First-principles data

crystal & space group & case & functional & result \\
\hline
Fe6GeGa & P-6m2 & - & HSEsol & density of electronic states g(E) within roughly 0.4 eV on either side of the Fermi level 0.363 states/eV per atom; near-E_F spin polarization -38.60 %; largest single-site spin moment (m_max) 2.848 Bohr magnetons \\
Ta2GaC MAX phase & P6_3/mmc & Na on the Ta site, 1 in every 16 substituted & GGA-PBEsol & density of electronic states g(E) within roughly 0.4 eV on either side of the Fermi level 0.327 states/eV per atom \\
6R-tantalum diselenide & - & Sb on the Se site (site 2 of 4), 1 in every 16 substituted & rVV10 & ΔE_sub 2.0 eV \\
In2Ga2P3As & P3m1 & (11-20) surface, 8.0 Å film & r²SCAN & surface energy 0.6 J/m² \\
V5InB2 & Immm & - & MACE-MPA-0 (machine-learned potential) & atomic volume 13 Å^3/atom \\
Sc5Co2As & Fmmm & - & r2SCAN+rVV10 & density of electronic states g(E) within roughly 0.4 eV on either side of the Fermi level 0.945 states/eV per atom \\
ThCo2P2 & P4/nmm & (100) surface, 6.0 Å film & HSE & theoretical energy band gap 0.0 eV \\
SrTiF6 (strontium hexafluorotitanate) & - & film with its surfaces parallel to the (110) planes, ca. 9 Å thick, in the ordered crystal's own setting & HSE & CBM depth below vacuum 4.3 eV \\